DFT results

Within rev-vdW-DF2, the band of the Si-O stretch of O bonded to Hf and Si (mixed with the Hf-O stretch of O bonded to Hf and Si; one mode per cell) at the reacting site after the step Hf-O-H* + ZrCl4 → Hf-O-ZrCl3* + HCl (earlier: HfCl4 binds at O-H and loses Cl as HCl, then H2O replaces the grafted group's Cl with OH, releasing HCl (three times)) on SiO2(101) (α-cristobalite, 4.9 single silanols/nm²) (computational cell 1.6 nm² in area) (remark: such values missed their lab check in r2SCAN+rVV10; the product may have lower forms) is found to have a harmonic wavenumber of 998 cm-1.

Within r2SCAN+rVV10, the band of the antisymmetric deformation of GeH3 bonded to Ge (mixed with the antisymmetric deformation of GeH3 bonded to Si; 3 modes per cell) at the reacting site after the step Ge2H6(g) → GeH3* + GeH3* (at neighbouring atoms of two dimers in one row (bare Si and bare Ge)) on Si(001)-2×1 with adsorbed H on all spectator sites (computational cell 2.4 nm² in area) (remark: the product may have lower forms) is found to have a harmonic wavenumber (intensity-weighted mean) of 870 cm-1 and a harmonic wavenumber with D in place of H of 618 cm-1.

Within RPBE at r2SCAN's lattice, the carbon-magnesium pair (C_Al–Mg_Al) in sapphire (aluminum(III) oxide) (charge 0, C1 symmetry, local vibrational mode: the 3rd highest of 3, mostly of atoms other than the defect's C) (remark: its lab check passed, but had no case like this) is found to have a harmonic wavenumber of 1032 cm-1.

Within rev-vdW-DF2, the band of the bend of OH bonded to two Hf (the 5th highest in wavenumber of 5 such; one mode per cell) at the reacting site after the step O-H* + HfI4 → O-HfI3* + HI on hydroxylated monoclinic HfO2(-111) with terminal and bridging OH densities of 2.3 and 2.3 nm⁻² respectively (computational cell 1.3 nm² in area) (remark: such values missed their lab check in r2SCAN+rVV10; the product may have lower forms) is found to have a harmonic wavenumber of 569 cm-1.

The band of the rock of NH2 bonded to Si (5 modes per cell) at the reacting site before the step N-H* + Hf(NEtMe)4 → N-Hf(NEtMe)3* + HNEtMe on β-Si3N4(0001) with NH2 and NH coverages of 6.0 and 6.0 nm⁻² (computational cell 1.5 nm² in area) was studied in PBEsol (remark: such values missed their lab check in r2SCAN+rVV10), where its harmonic wavenumber (intensity-weighted mean) equals 866 cm-1.